Calculated properties

- initially clean monoclinic HfO2(-111) with 10.7 HBr per nm² adsorbed, 1.31 nm² cell: r2SCAN+rVV10 (remark: a rebuilt layer, which a real surface needn't reach) mean Bader charge before the modification (surface Hf bonded to 1 Br of the added atoms) 2.69 e, mean Bader charge after the modification (surface Hf bonded to 1 Br of the added atoms) 2.67 e, mean length of the intact back bonds to O before the modification (surface Hf bonded to 1 Br of the added atoms) 2.153 Å, mean length of the intact back bonds to O after the modification (surface Hf bonded to 1 Br of the added atoms) 2.125 Å
- 4H-SiC(0001), with one H on each top Si atom, after adsorbing 1.0 HF per nm², 0.98 nm² cell: r2SCAN+rVV10 (remark: a rebuilt layer, which a real surface needn't reach; on the hexagonally stacked one of this polytype's two terraces) mean Bader charge before the modification (surface Si bonded to 1 F of the added atoms) 2.87 e, mean Bader charge after the modification (surface Si bonded to 1 F of the added atoms) 3.04 e, mean length of the intact back bonds to C before the modification (surface Si bonded to 1 F of the added atoms) 1.879 Å, mean length of the intact back bonds to C after the modification (surface Si bonded to 1 F of the added atoms) 1.863 Å
- initially bare Si(111), with adatoms and rest atoms (2×2), after adsorbing 10.4 H per nm², 1.53 nm² cell: r2SCAN+rVV10 (remark: a rebuilt layer, which a real surface needn't reach) mean Bader charge before the modification (surface Si bonded to 1 H of the added atoms) 0.03 e, mean Bader charge after the modification (surface Si bonded to 1 H of the added atoms) 0.67 e, mean length of the intact back bonds to Si before the modification (surface Si bonded to 1 H of the added atoms) 2.383 Å, mean length of the intact back bonds to Si after the modification (surface Si bonded to 1 H of the added atoms) 2.348 Å
- pristine GaN(10-10) after adsorption of 1.0 HF/nm², 0.99 nm² cell: r2SCAN+rVV10 mean Bader charge before the modification (surface Ga bonded to 1 F of the added atoms) 1.55 e, mean Bader charge after the modification (surface Ga bonded to 1 F of the added atoms) 1.81 e, mean length of the intact back bonds to N before the modification (surface Ga bonded to 1 F of the added atoms) 1.867 Å, mean length of the intact back bonds to N after the modification (surface Ga bonded to 1 F of the added atoms) 1.938 Å
- HF/SiO2(0001) (α-quartz, 7.0 molecules nm⁻² adsorbed on the clean siloxane-bridged surface), 1.44 nm² cell: r2SCAN+rVV10 (remark: a rebuilt layer, which a real surface needn't reach) mean Bader charge before the modification (lifted surface O bonded to 1 H of the added atoms) -1.67 e, mean Bader charge after the modification (lifted surface O bonded to 1 H of the added atoms) -1.48 e, mean length of the intact back bonds to Si before the modification (lifted surface O bonded to 1 H of the added atoms) 1.613 Å, mean length of the intact back bonds to Si after the modification (lifted surface O bonded to 1 H of the added atoms) 1.617 Å
- initially bare anatase TiO2(101) surface at an adsorbed HCl coverage of 0.9 nm⁻², 1.16 nm² cell: r2SCAN+rVV10 mean Bader charge before the modification (surface O bonded to 1 H of the added atoms) -1.04 e, mean Bader charge after the modification (surface O bonded to 1 H of the added atoms) -1.24 e, mean length of the intact back bonds to Ti before the modification (surface O bonded to 1 H of the added atoms) 1.829 Å, mean length of the intact back bonds to Ti after the modification (surface O bonded to 1 H of the added atoms) 2.012 Å
- initially bare wurtzite ZnO(10-10), after adsorbing 8.9 HCl per nm², 1.34 nm² cell: r2SCAN+rVV10 (remark: a rebuilt layer, which a real surface needn't reach) mean Bader charge before the modification (lifted surface Zn bonded to 4 Cl of the added atoms) 1.24 e, mean Bader charge after the modification (lifted surface Zn bonded to 4 Cl of the added atoms) 1.18 e
- initially clean Ag(100) after adsorption of 12.0 Br atoms per nm², 1.33 nm² cell: r2SCAN+rVV10 (remark: a rebuilt layer, which a real surface needn't reach) mean Bader charge before the modification (lifted surface Ag bonded to 4 Br of the added atoms) -0.02 e, mean Bader charge after the modification (lifted surface Ag bonded to 4 Br of the added atoms) 0.48 e, mean length of the intact back bonds to Ag before the modification (lifted surface Ag bonded to 4 Br of the added atoms) 2.883 Å, mean length of the intact back bonds to Ag after the modification (lifted surface Ag bonded to 4 Br of the added atoms) 3.047 Å
- initially bare Pt(111), after adsorbing 30.0 H per nm², 0.80 nm² cell: r2SCAN+rVV10 (remark: a rebuilt layer, which a real surface needn't reach; r2SCAN+rVV10's magnetism here may be an artefact) mean Bader charge before the modification (surface Pt bonded to 2 H of the added atoms) -0.05 e, mean Bader charge after the modification (surface Pt bonded to 2 H of the added atoms) 0.02 e, mean length of the intact back bonds to Pt before the modification (surface Pt bonded to 2 H of the added atoms) 2.784 Å, mean length of the intact back bonds to Pt after the modification (surface Pt bonded to 2 H of the added atoms) 2.761 Å
- NiAl(110) surface carrying 8.7 adsorbed iodine atoms per nm², with no adsorbates beforehand, 0.92 nm² cell: r2SCAN+rVV10 (remark: a rebuilt layer, which a real surface needn't reach) mean Bader charge before the modification (surface Al bonded to 1 I of the added atoms) 1.51 e, mean Bader charge after the modification (surface Al bonded to 1 I of the added atoms) 1.79 e, mean length of the intact back bonds to Ni before the modification (surface Al bonded to 1 I of the added atoms) 2.508 Å, mean length of the intact back bonds to Ni after the modification (surface Al bonded to 1 I of the added atoms) 2.478 Å
- OH-terminated a-Al2O3 with 7.2 HF/nm² adsorbed (rearranged structure), 1.11 nm² cell: r2SCAN+rVV10 (remark: a rebuilt layer, which a real surface needn't reach; one patch of a glass that a learned potential made) mean Bader charge before the modification (lifted surface Al bonded to 2 F of the added atoms) 2.59 e, mean Bader charge after the modification (lifted surface Al bonded to 2 F of the added atoms) 2.60 e, mean length of the intact back bonds to O before the modification (lifted surface Al bonded to 2 F of the added atoms) 1.934 Å, mean length of the intact back bonds to O after the modification (lifted surface Al bonded to 2 F of the added atoms) 1.796 Å
- initially bare amorphous InGaZnO4 surface at an adsorbed HBr coverage of 1.7 nm⁻², 1.16 nm² cell: r2SCAN+rVV10 (remark: a rebuilt layer, which a real surface needn't reach; one patch of a glass that a learned potential made) mean Bader charge before the modification (surface Zn bonded to 1 Br of the added atoms) 1.28 e, mean Bader charge after the modification (surface Zn bonded to 1 Br of the added atoms) 1.27 e, mean length of the intact back bonds to O before the modification (surface Zn bonded to 1 Br of the added atoms) 1.903 Å, mean length of the intact back bonds to O after the modification (surface Zn bonded to 1 Br of the added atoms) 1.964 Å
- initially bare Rh(100), after adsorbing 13.9 O per nm², 1.15 nm² cell: r2SCAN+rVV10 (remark: a rebuilt layer, which a real surface needn't reach; its electronic state is in doubt) mean Bader charge before the modification (surface Rh bonded to 3 O of the added atoms) -0.04 e, mean Bader charge after the modification (surface Rh bonded to 3 O of the added atoms) 0.77 e, mean length of the intact back bonds to Rh before the modification (surface Rh bonded to 3 O of the added atoms) 2.654 Å, mean length of the intact back bonds to Rh after the modification (surface Rh bonded to 3 O of the added atoms) 2.797 Å
- restructured bare (010) surface of β-Ga2O3 following adsorption of 15.3 molecules of HCl per square nanometer, 1.37 nm² cell: r2SCAN+rVV10 (remark: a rebuilt layer, which a real surface needn't reach) mean Bader charge before the modification (lifted surface O bonded to 3 H of the added atoms) -1.21 e, mean Bader charge after the modification (lifted surface O bonded to 3 H of the added atoms) -1.20 e
- initially bare TiN(100), after adsorbing 8.4 Br per nm², 0.71 nm² cell: r2SCAN+rVV10 mean Bader charge before the modification (surface Ti bonded to 1 Br of the added atoms) 1.84 e, mean Bader charge after the modification (surface Ti bonded to 1 Br of the added atoms) 1.96 e, mean length of the intact back bonds to N before the modification (surface Ti bonded to 1 Br of the added atoms) 2.092 Å, mean length of the intact back bonds to N after the modification (surface Ti bonded to 1 Br of the added atoms) 2.150 Å
- initially clean Cu(111) after adsorption of 6.1 Cl atoms per nm², 0.66 nm² cell: r2SCAN+rVV10 mean Bader charge before the modification (surface Cu bonded to 1 Cl of the added atoms) -0.03 e, mean Bader charge after the modification (surface Cu bonded to 1 Cl of the added atoms) 0.15 e, mean length of the intact back bonds to Cu before the modification (surface Cu bonded to 1 Cl of the added atoms) 2.513 Å, mean length of the intact back bonds to Cu after the modification (surface Cu bonded to 1 Cl of the added atoms) 2.510 Å
- structure obtained from a monolayer of MoS2 by exchanging 8.6 S/nm² for 2 O apiece, 1.40 nm² cell: r2SCAN+rVV10 (remark: a rebuilt layer, which a real surface needn't reach) mean Bader charge before the modification (surface Mo bonded to 4 O of the added atoms) 1.33 e, mean Bader charge after the modification (surface Mo bonded to 4 O of the added atoms) 2.04 e, mean length of the intact back bonds to S before the modification (surface Mo bonded to 4 O of the added atoms) 2.403 Å, mean length of the intact back bonds to S after the modification (surface Mo bonded to 4 O of the added atoms) 2.503 Å
- initially clean Al(110) after adsorption of 8.9 I atoms per nm², 0.90 nm² cell: r2SCAN+rVV10 (remark: a rebuilt layer, which a real surface needn't reach) mean Bader charge before the modification (surface Al bonded to 1 I of the added atoms) -0.07 e, mean Bader charge after the modification (surface Al bonded to 1 I of the added atoms) 0.36 e, mean length of the intact back bonds to Al before the modification (surface Al bonded to 1 I of the added atoms) 2.788 Å, mean length of the intact back bonds to Al after the modification (surface Al bonded to 1 I of the added atoms) 2.780 Å
- surface-fluorinated bixbyite In2O3(111) (3.4 × 10¹⁴ bridging F/cm²) after HF uptake of 4.5 × 10¹⁴ cm⁻², 1.78 nm² cell: r2SCAN+rVV10 (remark: a rebuilt layer, which a real surface needn't reach) mean Bader charge before the modification (surface In bonded to 1 F of the added atoms) 1.97 e, mean Bader charge after the modification (surface In bonded to 1 F of the added atoms) 2.02 e, mean length of the intact back bonds to F, O before the modification (surface In bonded to 1 F of the added atoms) 2.221 Å, mean length of the intact back bonds to F, O after the modification (surface In bonded to 1 F of the added atoms) 2.184 Å
- initially bare Mo(100), after adsorbing 30.3 F per nm², 0.79 nm² cell: r2SCAN+rVV10 (remark: a rebuilt layer, which a real surface needn't reach; its electronic state is in doubt; r2SCAN+rVV10's magnetism here may be an artefact) mean Bader charge before the modification (lifted surface Mo bonded to 6 F of the added atoms) -0.10 e, mean Bader charge after the modification (lifted surface Mo bonded to 6 F of the added atoms) 2.58 e
- InP(110) surface carrying 5.4 adsorbed chlorine atoms per nm², with no adsorbates beforehand, 1.47 nm² cell: r2SCAN+rVV10 (remark: a rebuilt layer, which a real surface needn't reach) mean Bader charge before the modification (surface P bonded to 1 Cl of the added atoms) -0.82 e, mean Bader charge after the modification (surface P bonded to 1 Cl of the added atoms) 0.26 e
- initially bare GaAs(110), after adsorbing 8.9 Cl per nm², 1.35 nm² cell: r2SCAN+rVV10 (remark: a rebuilt layer, which a real surface needn't reach) mean Bader charge before the modification (lifted surface Ga bonded to 2 Cl of the added atoms) 0.68 e, mean Bader charge after the modification (lifted surface Ga bonded to 2 Cl of the added atoms) 1.20 e
- AlN(10-10), with one F on each top Al and one H on each top N, after adsorbing 4.3 HF per nm², 0.93 nm² cell: r2SCAN+rVV10 (remark: a rebuilt layer, which a real surface needn't reach) mean Bader charge before the modification (surface N bonded to 1 H of the added atoms) -2.50 e, mean Bader charge after the modification (surface N bonded to 1 H of the added atoms) -2.10 e, mean length of the intact back bonds to Al before the modification (surface N bonded to 1 H of the added atoms) 1.881 Å, mean length of the intact back bonds to Al after the modification (surface N bonded to 1 H of the added atoms) 1.887 Å
- initially bare Si0.5Ge0.5(100), with buckled dimers (p(2×2)), after adsorbing 8.2 F per nm², 1.23 nm² cell: r2SCAN+rVV10 (remark: a rebuilt layer, which a real surface needn't reach; one random arrangement of the alloy) mean Bader charge before the modification (surface Si bonded to 2 F of the added atoms) 0.10 e, mean length of the intact back bonds to Ge, Si before the modification (surface Si bonded to 2 F of the added atoms) 2.384 Å, mean length of the intact back bonds to Ge, Si after the modification (surface Si bonded to 2 F of the added atoms) 2.394 Å
- NH2/NH-bearing a-Si3N4 + 3.4 HF(ads)/nm² in a rearranged geometry, 1.16 nm² cell: r2SCAN+rVV10 (remark: a rebuilt layer, which a real surface needn't reach; one patch of a glass that a learned potential made) mean Bader charge before the modification (surface Si bonded to 1 F of the added atoms) 3.21 e, mean Bader charge after the modification (surface Si bonded to 1 F of the added atoms) 3.26 e, mean length of the intact back bonds to N before the modification (surface Si bonded to 1 F of the added atoms) 1.713 Å, mean length of the intact back bonds to N after the modification (surface Si bonded to 1 F of the added atoms) 1.721 Å